We ran r²SCAN+rVV10 with HSE06 band edges on NiTiO3(0001) with a hexagonal CdSe(0001)B overlayer, fit 2 and found that its valence offset (film less substrate) is 0.544 eV and its conduction offset (film less substrate) is -2.16 eV.
We ran r²SCAN+rVV10 with HSE06 band edges on Si(100) with a CuBSe2(101) overlayer and found that its valence offset (film less substrate) is -0.0408 eV and its conduction offset (film less substrate) is 1.19 eV.
When Bi2Se3(0001) with an InNbO4(010) overlayer is calculated with r²SCAN+rVV10 with HSE06 band edges, the valence offset (film less substrate) is -2.12 eV and the conduction offset (film less substrate) is 2.53 eV.
We ran r²SCAN+rVV10 with HSE06 band edges on LiO(11-20) with a cubic GaN(110) overlayer and found that its valence offset (film less substrate) is 1.73 eV and its conduction offset (film less substrate) is 0.371 eV.
We ran r²SCAN+rVV10 with HSE06 band edges on MoSe2(0001) with a Cu2ZnGeSe4(001) overlayer and found that its valence offset (film less substrate) is 0.527 eV and its conduction offset (film less substrate) is -0.0790 eV.
When TeO2(110) with a cubic ZnS(111)A overlayer is calculated with r²SCAN+rVV10 with HSE06 band edges, the valence offset (film less substrate) is -0.428 eV and the conduction offset (film less substrate) is -1.15 eV.
When P-3m1 La2O3(0001) on R-3m MgAl2Se4(0001) is calculated with r²SCAN+rVV10 with HSE06 band edges, the valence offset (film less substrate) is -0.905 eV and the conduction offset (film less substrate) is 2.41 eV.
When Si(100) with a MgO(100) overlayer, fit 2 is calculated with r²SCAN+rVV10 with HSE06 band edges, the valence offset (film less substrate) is -2.71 eV and the conduction offset (film less substrate) is 2.87 eV.
We ran r²SCAN+rVV10 with HSE06 band edges on LiAlGe(100) with a MgO(100) overlayer and found that its valence offset (film less substrate) is -4.32 eV and its conduction offset (film less substrate) is 2.05 eV.
When TlAgTe(001) with a WSe2(0001) overlayer is calculated with r²SCAN+rVV10 with HSE06 band edges, the valence offset (film less substrate) is -0.510 eV and the conduction offset (film less substrate) is 0.0260 eV.
We ran r²SCAN+rVV10 with HSE06 band edges on P42/mnm MnF2(110) on P42/mnm ZnF2(110) and found that its valence offset (film less substrate) is 2.14 eV and its conduction offset (film less substrate) is 0.808 eV.
When SrZnF4(001) with a BeTe(110) overlayer, fit 2 is calculated with r²SCAN+rVV10 with HSE06 band edges, the valence offset (film less substrate) is 5.29 eV and the conduction offset (film less substrate) is 0.0152 eV.
When rhombohedral Al2O3(0001) with a CaMg2Bi2(0001) overlayer is calculated with r²SCAN+rVV10 with HSE06 band edges, the valence offset (film less substrate) is 5.28 eV and the conduction offset (film less substrate) is -2.34 eV.
We ran r²SCAN+rVV10 with HSE06 band edges on rhombohedral Al2O3(0001) with a rhombohedral MoS2(0001) overlayer, fit 2 and found that its valence offset (film less substrate) is 1.35 eV and its conduction offset (film less substrate) is -5.44 eV.
We ran r²SCAN+rVV10 with HSE06 band edges on P21/m HfS3(001) on Fd-3m Ge(111) and found that its valence offset (film less substrate) is -0.887 eV and its conduction offset (film less substrate) is 0.379 eV.
We ran r²SCAN+rVV10 with HSE06 band edges on InP(100) with a ThS2(100) overlayer, fit 4 and found that its valence offset (film less substrate) is -0.866 eV and its conduction offset (film less substrate) is -0.600 eV.
When NaBr(100) with an IrAs3(100) overlayer is calculated with r²SCAN+rVV10 with HSE06 band edges, the valence offset (film less substrate) is 2.28 eV and the conduction offset (film less substrate) is -2.33 eV.
We ran r²SCAN+rVV10 with HSE06 band edges on Ta3N5(110) with a BiO2(100) overlayer and found that its valence offset (film less substrate) is -1.56 eV and its conduction offset (film less substrate) is -1.48 eV.
When Cu2WS4(001) with a TlInS2(10-10) overlayer is calculated with r²SCAN+rVV10 with HSE06 band edges, the valence offset (film less substrate) is 1.44 eV and the conduction offset (film less substrate) is -0.0741 eV.
We ran r²SCAN+rVV10 with HSE06 band edges on ZnGeN2(010) with a Si(110) overlayer, fit 2 and found that its valence offset (film less substrate) is 1.68 eV and its conduction offset (film less substrate) is -0.466 eV.
We ran r²SCAN+rVV10 with HSE06 band edges on Cu2CdSiS4(010) with a SrNb2O6(011) overlayer and found that its valence offset (film less substrate) is -1.56 eV and its conduction offset (film less substrate) is 0.594 eV.
When SrUO4(01-12) with a cubic ZnS(111)B overlayer, fit 3 is calculated with r²SCAN+rVV10 with HSE06 band edges, the valence offset (film less substrate) is 1.05 eV and the conduction offset (film less substrate) is 1.10 eV.
When Ba4Ta2O9(0001) with a cubic ZrO2(111) overlayer is calculated with r²SCAN+rVV10 with HSE06 band edges, the valence offset (film less substrate) is -3.74 eV and the conduction offset (film less substrate) is -4.34 eV.
We ran r²SCAN+rVV10 with HSE06 band edges on Si(100) with a RbErS2(10-11) overlayer (remark: 4f levels left out) and found that its valence offset (film less substrate) is -1.73 eV and its conduction offset (film less substrate) is 0.320 eV.